Calculated properties

With HSE, we obtain for interstitial O atom in the vicinity of the a-HfO2/a-SiO2 interface (6.0 Å deep in the amorphous HfO2 measured from interface #1, number of bonds: 2 to O for charge +2 e, 3 to Hf for charge -2 e) (remark: one site in one model; a metastable level; includes a wider rearrangement of the stack; the defect moves or rebonds away from this site; not converged with the cell's size; its depth differs with its charge; this method missed its lab check) a (+1/-2) charge transition level above the VBM of amorphous HfO2 of 1.45 eV, a (0/-1) charge transition level above the VBM of amorphous HfO2 of 1.76 eV, an E_CBM(a-HfO2) − ε(0/-1) of 3.79 eV, a (0/-1) charge transition level above the VBM of amorphous SiO2 of 2.50 eV, an E_CBM(a-SiO2) − ε(0/-1) of 4.98 eV and a (-1/-2) charge transition level above the VBM of amorphous HfO2 of 1.18 eV.